Computed values

With PET-OMat-S (machine-learned potential), we obtain for Sr4RhAg3 (space group R-3m) a mean atomic volume of 28.7 Å³ per atom. With DFT (PBEsol), we obtain for CrAg5 (space group Cmmm) a mean atomic volume of 16.5 Å³ per atom. With BEEF-vdW, we obtain for Rb2NbCl6 (space group Fm-3m) a mean atomic volume of 30.8 Å³ per atom. Calculations on LuCuBi2 (space group P4/nmm) with r2SCAN+SOC yield a mean atomic volume of 23.9 Å³ per atom.